Simulation summary

Crystal, Space group, Method, Result
C10H8N2O2, "C2/c, No. 15", r²SCAN+rVV10, number of 2p electrons per nitrogen atom in filled states 2.4; centre of gravity of the occupied N 2p states with respect to the top of the valence band -6.99 eV
Tl3MnCr2S6, "C2/m, No. 12", r2SCAN, number of 6s electrons per thallium atom in filled states 1.8; barycentre of the filled part of the Tl 6s band referenced to the Fermi energy -5.27 eV; number of 6p electrons per thallium atom in filled states 1.0; number of 3d electrons per manganese atom in filled states 5.2; barycentre of the filled part of the Mn 3d band referenced to the Fermi energy -3.51 eV; number of 3d electrons per chromium atom in filled states 4.7
Y2NiIn8, P4/mmm, r2SCAN, number of 5p electrons per indium atom in filled states 2.0; barycentre of the filled part of the In 5p band referenced to the Fermi energy -3.37 eV
Tl4Bi2S5, "Pnma, No. 62", r²SCAN+rVV10, number of 3p electrons per sulfur atom in filled states 4.6; centre of gravity of the occupied S 3p states with respect to the top of the valence band -2.32 eV